Simulation summary

We ran r2SCAN+rVV10 on Br5CGd3 (P-1) and found that its average Bader volume of Gd is 17.9 Å^3, its average Bader volume of C is 14.7 Å^3 and its average Bader volume of Br is 36.8 Å^3.
We ran r2SCAN+rVV10 on AgCl4KTl (Cmcm) and found that its average Bader volume of K is 22.3 Å^3, its average Bader volume of Tl is 31.7 Å^3, its average Bader volume of Ag is 15.2 Å^3 and its average Bader volume of Cl is 30.5 Å^3.
When Y2NBr2Cl (C2/m) is calculated with r2SCAN+rVV10, the average Bader volume of Y is 14.3 Å^3, the average Bader volume of N is 18.0 Å^3, the average Bader volume of Br is 34.3 Å^3 and the average Bader volume of Cl is 27.1 Å^3.
When Cr2Na3NpSe6 (C2/m) is calculated with r²SCAN, the average Bader volume of Na is 9.6 Å^3, the average Bader volume of Cr is 11.4 Å^3, the average Bader volume of Np is 21.1 Å^3 and the average Bader volume of Se is 33.4 Å^3.
When Al2CaLa4 (R-3m) is calculated with r²SCAN, the average Bader volume of Ca is 16.6 Å^3, the average Bader volume of La is 31.6 Å^3 and the average Bader volume of Al is 39.7 Å^3.
We ran r2SCAN+rVV10 on K2Te2Zn (Ibam) and found that its average Bader volume of K is 23.4 Å^3, its average Bader volume of Zn is 15.8 Å^3 and its average Bader volume of Te is 55.5 Å^3.
When Bi3P (R3m) is calculated with r2SCAN+rVV10, the average Bader volume of Bi is 31.7 Å^3 and the average Bader volume of P is 26.4 Å^3.
When Hf4N8Sc3 (C2/m) is calculated with r²SCAN, the average Bader volume of Sc is 8.8 Å^3, the average Bader volume of Hf is 10.6 Å^3 and the average Bader volume of N is 14.1 Å^3.
We ran r2SCAN+rVV10 on Pa2S6Sr (P-31m) and found that its average Bader volume of Sr is 20.3 Å^3, its average Bader volume of Pa is 18.7 Å^3 and its average Bader volume of S is 32.9 Å^3.
When Rb5O2F (Cmcm) is calculated with r2SCAN+rVV10, the average Bader volume of Rb is 29.5 Å^3, the average Bader volume of O is 23.8 Å^3 and the average Bader volume of F is 19.1 Å^3.
When La3Au4Zn2 (Amm2) is calculated with r²SCAN, the average Bader volume of La is 21.9 Å^3, the average Bader volume of Au is 27.0 Å^3 and the average Bader volume of Zn is 18.3 Å^3.
We ran r²SCAN on HfPRh5 (P4/mmm) and found that its average Bader volume of Hf is 11.7 Å^3, its average Bader volume of Rh is 15.8 Å^3 and its average Bader volume of P is 11.6 Å^3.
We ran r²SCAN on Al2NOY6 (Fm-3m) and found that its average Bader volume of Y is 17.7 Å^3, its average Bader volume of Al is 39.6 Å^3, its average Bader volume of O is 13.0 Å^3 and its average Bader volume of N is 15.0 Å^3.
When GaNb5Si2 (I4/mcm) is calculated with r²SCAN, the average Bader volume of Nb is 15.4 Å^3, the average Bader volume of Ga is 16.0 Å^3 and the average Bader volume of Si is 18.7 Å^3.
We ran r2SCAN+rVV10 on AgSe3Te (C2/m) and found that its average Bader volume of Ag is 22.4 Å^3, its average Bader volume of Te is 26.9 Å^3 and its average Bader volume of Se is 26.0 Å^3.
When LiO7P2Rh (P2_1) is calculated with r²SCAN, the average Bader volume of Li is 3.5 Å^3, the average Bader volume of Rh is 11.9 Å^3, the average Bader volume of P is 2.8 Å^3 and the average Bader volume of O is 15.2 Å^3.
When FeNiTiZn (F-43m) is calculated with r²SCAN, the average Bader volume of Ti is 9.6 Å^3, the average Bader volume of Fe is 13.6 Å^3, the average Bader volume of Ni is 14.2 Å^3 and the average Bader volume of Zn is 12.7 Å^3.
We ran r²SCAN on GaIn3Sc6 (P2_1/m) and found that its average Bader volume of Sc is 14.2 Å^3, its average Bader volume of In is 34.3 Å^3 and its average Bader volume of Ga is 32.8 Å^3.
When DyAl3Cl12 (P3112) is calculated with r2SCAN+rVV10, the average Bader volume of Dy is 14.9 Å^3, the average Bader volume of Al is 4.6 Å^3 and the average Bader volume of Cl is 33.5 Å^3.
We ran r²SCAN on AlCo2Fe2GaMn2 (P-4m2) and found that its average Bader volume of Mn is 11.0 Å^3, its average Bader volume of Fe is 14.0 Å^3, its average Bader volume of Co is 13.7 Å^3, its average Bader volume of Ga is 12.6 Å^3 and its average Bader volume of Al is 6.2 Å^3.
We ran r²SCAN on In3Pt12W (P4/mmm) and found that its average Bader volume of W is 12.5 Å^3, its average Bader volume of Pt is 17.0 Å^3 and its average Bader volume of In is 12.9 Å^3.
We ran r²SCAN on Au6Ca2Ga (P-3m1) and found that its average Bader volume of Ca is 13.3 Å^3, its average Bader volume of Au is 23.8 Å^3 and its average Bader volume of Ga is 13.6 Å^3.
When Cr2Pt9Rh (P4/mmm) is calculated with r²SCAN, the average Bader volume of Cr is 9.4 Å^3, the average Bader volume of Rh is 13.5 Å^3 and the average Bader volume of Pt is 16.3 Å^3.
When Al3Fe5 (Cmmm) is calculated with r²SCAN, the average Bader volume of Fe is 15.3 Å^3 and the average Bader volume of Al is 7.9 Å^3.
We ran r2SCAN+rVV10 on C10H18O7 (P21) and found that its average Bader volume of C is 6.9 Å^3, its average Bader volume of H is 5.6 Å^3 and its average Bader volume of O is 14.9 Å^3.
When BiCaO6Sr2 (C2/m) is calculated with r²SCAN, the average Bader volume of Sr is 17.6 Å^3, the average Bader volume of Ca is 11.3 Å^3, the average Bader volume of Bi is 12.2 Å^3 and the average Bader volume of O is 15.7 Å^3.
We ran r²SCAN on Al3CuZr12 (P4/mmm) and found that its average Bader volume of Zr is 19.7 Å^3, its average Bader volume of Cu is 22.4 Å^3 and its average Bader volume of Al is 24.3 Å^3.
When AuFe2Pd9 (P4/mmm) is calculated with r²SCAN, the average Bader volume of Fe is 10.7 Å^3, the average Bader volume of Pd is 15.4 Å^3 and the average Bader volume of Au is 17.4 Å^3.
We ran r²SCAN on EuPt2 (Fd-3m) and found that its average Bader volume of Eu is 17.6 Å^3 and its average Bader volume of Pt is 20.2 Å^3.
When F8Pu2Zn (C2/m) is calculated with r2SCAN+U, the average Bader volume of Zn is 8.7 Å^3, the average Bader volume of Pu is 17.8 Å^3 and the average Bader volume of F is 14.6 Å^3.
When C20F14S2 (C2/m) is calculated with r2SCAN+rVV10, the average Bader volume of C is 8.1 Å^3, the average Bader volume of S is 22.2 Å^3 and the average Bader volume of F is 14.9 Å^3.
When Sr2Ag3ZnGa4 (P-4m2) is calculated with r²SCAN, the average Bader volume of Sr is 19.5 Å^3, the average Bader volume of Ag is 24.4 Å^3, the average Bader volume of Zn is 19.2 Å^3 and the average Bader volume of Ga is 20.9 Å^3.